Compound & Space group & Theory & Remark & E$_{form}$ [eV atom⁻¹] \\
\hline
YZrCo2 & P4/mmm & DFT-PBEsol & - & -0.2 \\
SnLaO$_{2}$Br & Fmm2 & DFT (r2SCAN) & - & -2.5 \\
Mg4CuSe5 & Immm & revTPSS & doubtful: it includes the strain energy of another functional's geometry & -1.0 \\
LiRbCl$_{2}$ & P4/nmm & DFT (r2SCAN) & - & -2.2 \\
CrTiHf$_{3}$N$_{4}$ & Cm & DFT (r2SCAN) & doubtful & -1.5 \\
ZnBa$_{2}$Si$_{2}$O$_{7}$ & C2/c & mBEEF & doubtful: it includes the strain energy of another functional's geometry & -3.1 \\
BaSr3Pd4Te4 & C2 & optB88-vdW & doubtful: it includes the strain energy of another functional's geometry & -1.2 \\
TaPt2 & Immm & DFT (r2SCAN) & - & -0.8 \\